Computed values

[DFT (r2SCAN)] La6AsP2Sb3 (#12): electronic DOS in a window of about ±0.4 eV centered on the Fermi energy = 0.136 states/eV per atom, highest zone-center phonon frequency of the computed cell = 214.0 1/cm, mixing energy relative to La2AsSb and La2PSb in the R-3m structure = 0.973 meV atom⁻¹
[HISS] La2Al2Se (lanthanum aluminum selenide) (#12): electronic DOS in a window of about ±0.4 eV centered on the Fermi energy = 0.305 states/eV per atom